Simulation summary

yttrium monoaluminate perovskite, B on the Al site (BAl), substitution level 1/8 | MACE-MPA-0 (machine-learned potential) | substitutional energy: 3.37 eV
MgYSn2 in P4/mmm, Ca substituting for Mg, 1 in 8 | r2SCAN+SOC | substitutional energy: -0.50 eV
triclinic Zn2La13 in P-1, Ga on the Zn site (GaZn), substitution level 1/4 | SevenNet-0 (machine-learned potential) | substitutional energy: -0.65 eV
GaTa2C MAX phase in P63/mmc, P on the C site (PC), substitution level 1/8 | r²SCAN (remark: doubtful) | substitutional energy: 2.36 eV
Ca6Sn2NS in Fm-3m, Al substituting for Sn, 1 in 8 | MS-B86bl (remark: doubtful: it includes the strain energy of another functional's geometry) | substitutional energy: 1.78 eV
monoclinic In3ScS6 in P21/m, Y on the Sc site (YSc), substitution level 1/4 | PET-OMat-S (machine-learned potential) | substitutional energy: -0.91 eV
1T-TiS2 in P-3m1, V substituting for Ti, 1 in 9 | SevenNet-0+D3(BJ) (machine-learned potential) | substitutional energy: 1.42 eV
orthorhombic strontium tin oxide in Imma, Y on the Sr site (YSr), substitution level 1/6 | r²SCAN | substitutional energy: -0.18 eV